Calculated properties

a-InGaZnO4 (cooling rate 3 K/ps), Zn atom (bonded to 4 O; to 5 O without the defect; 2.53 Å from the defect) at an O vacancy (charge +2; the missing O was bonded to 1 In, 1 Ga and 2 Zn; nearest metals Ga at 1.9 Å, In at 2.1 Å, Zn at 2.5 Å, Zn at 2.5 Å and In at 3.7 Å)
functional: LAK on r2SCAN geometries
remark: such values missed their lab check; a learned potential made the glass
⁶⁷Zn quadrupolar coupling constant C_Q: 16.5 MHz